First-principles data

We ran HSE06 hybrid DFT on Co on Si's site in 3C-SiC in F-43m (3C polytype, charge -2, spin 3/2, about Td symmetry, nucleus: C with 4 Si at 1.87 to 1.90 Å, 4.77 Å from the atom with the most spin, mean of 12 alike) and found that its isotropic HFCC for ¹³C is 2.89 MHz, its dipolar ¹³C hyperfine coupling constant T (A∥ = a$_{iso}$ + 2T) is 0.37 MHz, its Voronoi atomic spin population ρ is 0.007 electrons, its site-projected net spin of s character (PAW sphere) is 0.001 electrons and its PAW-sphere p spin population of the atom is 0.004 electrons.